First-principles data

non-spin-polarized r²SCAN+rVV10//rev-vdW-DF2 run on AlI₃ dissociation into AlI₂ and I on Ni₂Al₃(10-11) (remark: the same calculation in rev-vdW-DF2 missed its lab check; these minima needn't be the lowest) finished: intrinsic forward barrier from the minimum immediately before the transition state = 0.326 eV, reverse reaction barrier, E_b,rev, from the minimum reached by downhill relaxation from the TS to the product side = 0.189 eV
r2SCAN run on antipolar orthorhombic (Pbca) HfO₂ co-doped with 9.38 cat.% Y and 9.38 cat.% V, stress-free, one quasi-random Hf26Y3V3O64 cell (remark: not checked against measurements) finished: total energy difference with respect to the polar Pca2_1 polymorph = 24.1 meV per formula unit
DD-PBE0 on HSE06 geometries run on monoclinic ZrO2 (P21/c), N on O's site next to Sc on Zr's site, charge +1, spin 1/2, on the O site with 3 Zr at a mean 2.09 Å, about C1 symmetry, nucleus: Zr with 7 O at 2.04 to 2.29 Å, 3.11 Å from the atom with the most spin (remark: the isotropic part is numerically unsure by about 3 MHz; the isotropic part lacks core polarization) finished: a_iso(⁹¹Zr) = -18.5 MHz
r²SCAN on r²SCAN+rVV10 geometries run on a free-standing (101) film of 8 cation layers cut from polar orthorhombic (Pca21) HfO2, polar axis c, 1×2 cell, with 1 × (F⁻ added on the positive face and O replaced by F on the negative face) per 73 Å² cell (remark: not checked against measurements; includes the effect of the field from its faces' net charge; the bare film is only metastable) finished: E(modified film + released H₂O) − E(bare film + consumed HF), per pair of charges added to the faces = -4.993 eV
r²SCAN+rVV10 run on H-passivated Si₀.₅Ge₀.₅(100)-2×1 surface with one H atom per dimer atom, band of the rock of CH2 bonded to C and N (mixed with the rock of CH3 bonded to C; 2 modes per cell) at the reacting site after the step Si-H* + Hf(NEtMe)4 → Si-Hf(NEtMe)3* + HNEtMe, 1.2 nm² cell (remark: one random arrangement of the alloy; the product may have lower forms) finished: band composition (share of the assigned motion) = 46 %
LDA run on polar orthorhombic HfO₂ (space group 29) with cation-site Al at 12.5% and compensating O vacancies on 3.12% of the O sublattice, (001) film at -2% biaxial strain, one quasi-random Hf28Al4O62 cell, uniform polarization reversal with oxygen crossing the cation planes, through Pbcm (remark: the same calculation in r2SCAN+rVV10 missed its lab check; a more distorted form of the stress-free polar phase is lower; real films switch at far lower fields) finished: theoretical intrinsic coercivity from the steepest slope of the polarization-reversal path, forward = 17.2 MV/cm, intrinsic coercive field from the maximum slope of the switching path, backward = 18.5 MV/cm
RPBE//rev-vdW-DF2 run on reaction SiH2I2* → SiH2I* + I* on Si-terminated MnP-type RhSi(011) (axes b < a < c) precovered with 4.4 PF3 per nm², 1.58 nm² cell finished: activation energy of the reverse reaction from the separately adsorbed products = 1.40 eV, transition-state energy referenced to the vapour-phase reactant = 2.56 eV
PBE0-D3(BJ)//ωB97X-D3(BJ) run on intermediate complex in the gas-phase insertion reaction of HfI₄ with GeH₂ forming Hf(GeH₂I)I₃, singlet, with both the old and the new bonds, off the path (remark: not checked against measurements) finished: H_rel (298 K, separated reactants as zero) = -147.9 kJ mol⁻¹